{"formula": "B4AsP3", "sg": "No. 8", "xc": "r²SCAN", "static k value": 9}